DFT results

According to PET-OMAD-S+D3(BJ) (machine-learned potential), PbGeP₂ in #156 has a heat of formation of 0.19 eV atom⁻¹.
At the GGA-PBE level, WMo in R-3m shows a heat of formation of 0.39 eV atom⁻¹.
At the revPBE level, Cs2PtCl4 in P4/mmm shows a heat of formation of -1.37 eV atom⁻¹.
According to GGA-PBE, the Nd-Mn-In compound NdMn₅In in #12 has a heat of formation of 0.08 eV atom⁻¹.
At the r²SCAN level, Hf2SnGeO8 in Cm shows a heat of formation of -2.77 eV atom⁻¹.
At the MACE-MPA-0 (machine-learned potential) level, Mn₂PCl in #99 (remark: doubtful: it includes the strain energy of another functional's geometry) shows a heat of formation of -0.18 eV atom⁻¹.
At the LAK level, niobium nickel silicide (NbNiSi) in #216 shows a heat of formation of -0.30 eV atom⁻¹.
At the PET-MAD-S 1.6 (machine-learned potential) level, HfNbCN in #123 shows a heat of formation of -1.28 eV atom⁻¹.